r²SCAN run on amorphous Ga-Zn oxide (Ga:Zn = 1:5), O atom (bonded to 1 Ga and 3 Zn; 3.41 Å from the defect) at an O vacancy (charge 0; the missing O was bonded to 1 Ga and 3 Zn; nearest metals Ga at 1.5 Å, Zn at 1.6 Å, Zn at 2.7 Å, Zn at 2.8 Å and Zn at 3.1 Å) (remark: not checked against measurements; a learned potential made the glass; with the core hole its sign may differ) finished: initial-state O 1s binding-energy shift (relative to its element's mean in the defect-free film) = 0.08 eV, initial-state O 1s binding-energy shift (relative to the same atom without the defect) = -0.52 eV
r²SCAN run on amorphous In-Ga-Zn oxide (In:Ga:Zn = 2:3:1), O atom (bonded to 1 In and 2 Ga; 3.38 Å from the defect) at interstitial H (charge +1; as a hydroxyl; nearest metals Zn at 2.3 Å, Zn at 2.4 Å, Ga at 2.4 Å, Ga at 2.5 Å and In at 3.0 Å) (remark: not checked against measurements; a learned potential made the glass; without the cell's charged background, about 0.2 eV higher per unit of positive charge; with the core hole its sign may differ) finished: initial-state O 1s binding-energy shift (relative to its element's mean in the defect-free film) = 0.56 eV, initial-state O 1s binding-energy shift (relative to the same atom without the defect) = 0.29 eV
r²SCAN run on amorphous ternary oxide containing indium and zinc in a mole ratio of 1 to 5, O atom (neighbours Zn at 1.96 Å (which has 4 O), Zn at 2.01 Å (4 O), Zn at 2.04 Å (4 O), In at 2.17 Å (3 O); 2.91 Å from the defect) at an O vacancy (charge 0; the missing O was bonded to 2 In and 2 Zn; nearest metals In at 1.7 Å, Zn at 1.9 Å, Zn at 2.1 Å, In at 2.9 Å and Zn at 3.2 Å) (remark: not checked against measurements; a learned potential made the glass; it may ionize in a larger cell; with the core hole its sign may differ) finished: initial-state O 1s binding-energy shift (relative to its element's mean in the defect-free film) = -0.14 eV, initial-state O 1s binding-energy shift (relative to the same atom without the defect) = -0.41 eV
r²SCAN run on amorphous In2O3 (a-In2O3), O atom (bonded to 3 In; 3.69 Å from the defect) at interstitial H (charge +1; as a hydroxyl; nearest metals In at 2.6 Å, In at 2.7 Å, In at 3.1 Å, In at 3.3 Å and In at 3.4 Å) (remark: not checked against measurements; a learned potential made the glass; includes a lasting rearrangement of the glass; without the cell's charged background, about 0.2 eV higher per unit of positive charge; with the core hole its sign may differ) finished: initial-state O 1s binding-energy shift (relative to its element's mean in the defect-free film) = -0.54 eV, initial-state O 1s binding-energy shift (relative to the same atom without the defect) = -0.08 eV
r²SCAN run on amorphous In-Zn oxide (In:Zn = 5:1), O atom (bonded to 4 In; 2.46 Å from the defect) at an O vacancy (charge +2; the missing O was bonded to 3 In; nearest metals In at 2.3 Å, In at 2.5 Å, In at 2.8 Å, In at 3.2 Å and In at 3.2 Å) (remark: not checked against measurements; a learned potential made the glass; without the cell's charged background, about 0.2 eV higher per unit of positive charge; with the core hole its sign may differ) finished: initial-state O 1s binding-energy shift (relative to its element's mean in the defect-free film) = 0.28 eV, initial-state O 1s binding-energy shift (relative to the same atom without the defect) = 0.17 eV
r²SCAN run on amorphous multicomponent oxide with In, Ga and Zn cations in a mole ratio of 2:1:3, O atom (bonded to 2 In and 2 Zn; 3.61 Å from the defect) at an O vacancy holding two H (charge 0; as two H on metals; the missing O was bonded to 3 In and 1 Zn; nearest metals In at 2.0 Å, In at 2.1 Å, Zn at 2.5 Å, In at 2.6 Å and Zn at 3.2 Å) (remark: not checked against measurements; a learned potential made the glass; with the core hole its sign may differ) finished: initial-state O 1s binding-energy shift (relative to its element's mean in the defect-free film) = -0.23 eV, initial-state O 1s binding-energy shift (relative to the same atom without the defect) = 0.19 eV
r²SCAN run on amorphous ternary oxide containing indium and gallium in a mole ratio of 3 to 1, O atom (of a hydroxyl; neighbours Ga at 1.95 Å (which has 3 O), In at 2.16 Å (5 O); H at 1.015 Å; 1.02 Å from the defect) at interstitial H (charge -1; as a hydroxyl; nearest metals Ga at 2.3 Å, In at 2.4 Å, Ga at 2.6 Å, In at 2.6 Å and In at 3.4 Å) (remark: not checked against measurements; a learned potential made the glass; it may ionize in a larger cell; metals trap two of the electrons, and in HSE06 such forms are almost never as stable as charge +1; without the cell's charged background, about 0.2 eV higher per unit of positive charge; with the core hole its sign may differ) finished: initial-state O 1s binding-energy shift (relative to its element's mean in the defect-free film) = -0.07 eV, initial-state O 1s binding-energy shift (relative to the same atom without the defect) = 0.45 eV
r²SCAN run on amorphous ternary oxide containing indium and zinc in a mole ratio of 2 to 1, O atom (bonded to 3 In; 3.95 Å from the defect) at an O vacancy holding one H (charge -1; as H on metal; the missing O was bonded to 4 In; nearest metals In at 2.0 Å, In at 2.2 Å, In at 2.3 Å, In at 2.6 Å and Zn at 3.5 Å) (remark: not checked against measurements; a learned potential made the glass; it may ionize in a larger cell; metals trap two of the electrons, and in HSE06 such forms are almost never as stable as charge +1; without the cell's charged background, about 0.2 eV higher per unit of positive charge; with the core hole its sign may differ) finished: initial-state O 1s binding-energy shift (relative to its element's mean in the defect-free film) = -0.31 eV, initial-state O 1s binding-energy shift (relative to the same atom without the defect) = 0.10 eV
r²SCAN run on amorphous ternary oxide containing indium and gallium in a mole ratio of 2 to 1, O atom (bonded to 2 In and 1 Ga; 2.58 Å from the defect) at interstitial H (charge +1; as a hydroxyl; nearest metals In at 2.6 Å, Ga at 2.6 Å, In at 2.7 Å, In at 2.8 Å and In at 3.5 Å) (remark: not checked against measurements; a learned potential made the glass; without the cell's charged background, about 0.2 eV higher per unit of positive charge; with the core hole its sign may differ) finished: initial-state O 1s binding-energy shift (relative to its element's mean in the defect-free film) = -0.02 eV, initial-state O 1s binding-energy shift (relative to the same atom without the defect) = 0.09 eV
r²SCAN run on amorphous ternary oxide containing gallium and zinc in a mole ratio of 2 to 1, O atom (bonded to 1 Ga and 2 Zn; 3.23 Å from the defect) at an O vacancy holding one H (charge +1; as H on metal; the missing O was bonded to 3 Ga; nearest metals Ga at 1.8 Å, Ga at 1.9 Å, Ga at 2.9 Å, Ga at 3.5 Å and Zn at 3.5 Å) (remark: not checked against measurements; a learned potential made the glass; without the cell's charged background, about 0.2 eV higher per unit of positive charge; with the core hole its sign may differ) finished: initial-state O 1s binding-energy shift (relative to its element's mean in the defect-free film) = -0.19 eV, initial-state O 1s binding-energy shift (relative to the same atom without the defect) = 0.26 eV
r²SCAN run on amorphous InGaZnO4 (a-InGaZnO4), O atom (bonded to 2 In, 1 Ga and 1 Zn; 3.42 Å from the defect) at an O vacancy with one H 3.4 Å away (charge -1; as H on metal; the missing O was bonded to 3 In and 1 Ga; the metals nearest to the vacant site are Ga at 1.5 Å, Zn at 1.9 Å, Ga at 2.2 Å, Zn at 3.2 Å and Ga at 3.3 Å) (remark: not checked against measurements; a learned potential made the glass; metals trap two of the electrons, and in HSE06 such forms are almost never as stable as charge +1; without the cell's charged background, about 0.2 eV higher per unit of positive charge; with the core hole its sign may differ) finished: initial-state O 1s binding-energy shift (relative to its element's mean in the defect-free film) = -0.55 eV, initial-state O 1s binding-energy shift (relative to the same atom without the defect) = -0.12 eV
r²SCAN run on amorphous multicomponent oxide with In, Ga and Zn cations in a mole ratio of 1:4:1, O atom (bonded to 2 Ga and 1 Zn; 2.52 Å from the defect) at an O vacancy holding two H (charge +2; as one H on metal and a hydroxyl; the missing O was bonded to 3 Ga and 1 Zn; nearest metals Ga at 1.8 Å, Ga at 2.0 Å, Ga at 2.4 Å, Zn at 2.7 Å and Ga at 3.5 Å) (remark: not checked against measurements; a learned potential made the glass; without the cell's charged background, about 0.2 eV higher per unit of positive charge; with the core hole its sign may differ) finished: initial-state O 1s binding-energy shift (relative to its element's mean in the defect-free film) = 0.28 eV, initial-state O 1s binding-energy shift (relative to the same atom without the defect) = 0.37 eV
r²SCAN run on amorphous multicomponent oxide with In, Ga and Zn cations in a mole ratio of 1:3:6, O atom (bonded to 1 Ga and 2 Zn; 3.44 Å from the defect) at interstitial H (charge -1; as H on metal; nearest metals Zn at 1.7 Å, Ga at 1.7 Å, Zn at 2.5 Å, Zn at 2.9 Å and Zn at 3.1 Å) (remark: not checked against measurements; a learned potential made the glass; usually not the lowest form at this charge; without the cell's charged background, about 0.2 eV higher per unit of positive charge; with the core hole its sign may differ) finished: initial-state O 1s binding-energy shift (relative to its element's mean in the defect-free film) = -0.99 eV, initial-state O 1s binding-energy shift (relative to the same atom without the defect) = -0.38 eV
r²SCAN run on amorphous ternary oxide containing gallium and zinc in a mole ratio of 1 to 2, O atom (bonded to 1 Ga and 2 Zn; 3.41 Å from the defect) at an O vacancy holding one H (charge +1; as H on metal; the missing O was bonded to 1 Ga and 3 Zn; nearest metals Ga at 1.7 Å, Zn at 2.2 Å, Zn at 2.3 Å, Zn at 2.6 Å and Zn at 3.4 Å) (remark: not checked against measurements; a learned potential made the glass; without the cell's charged background, about 0.2 eV higher per unit of positive charge; with the core hole its sign may differ) finished: initial-state O 1s binding-energy shift (relative to its element's mean in the defect-free film) = 0.22 eV, initial-state O 1s binding-energy shift (relative to the same atom without the defect) = 0.30 eV
r²SCAN run on amorphous ternary oxide containing gallium and zinc in a mole ratio of 1 to 1, O atom (bonded to 1 Ga and 2 Zn; 2.94 Å from the defect) at an O vacancy holding one H (charge -1; as H on metal; the missing O was bonded to 1 Ga and 2 Zn; nearest metals Ga at 1.7 Å, Zn at 2.0 Å, Zn at 2.3 Å, Zn at 2.8 Å and Ga at 3.6 Å) (remark: not checked against measurements; a learned potential made the glass; it may ionize in a larger cell; metals trap two of the electrons; without the cell's charged background, about 0.2 eV higher per unit of positive charge; with the core hole its sign may differ) finished: initial-state O 1s binding-energy shift (relative to its element's mean in the defect-free film) = -0.38 eV, initial-state O 1s binding-energy shift (relative to the same atom without the defect) = -0.05 eV
r²SCAN run on amorphous ternary oxide containing indium and zinc in a mole ratio of 1 to 3, O atom (bonded to 2 In and 2 Zn; 3.10 Å from the defect) at interstitial H (charge +1; as a hydroxyl; nearest metals Zn at 2.3 Å, Zn at 2.5 Å, In at 2.8 Å, In at 2.8 Å and In at 3.0 Å) (remark: not checked against measurements; a learned potential made the glass; includes a lasting rearrangement of the glass; without the cell's charged background, about 0.2 eV higher per unit of positive charge; with the core hole its sign may differ) finished: initial-state O 1s binding-energy shift (relative to its element's mean in the defect-free film) = 0.28 eV, initial-state O 1s binding-energy shift (relative to the same atom without the defect) = 0.15 eV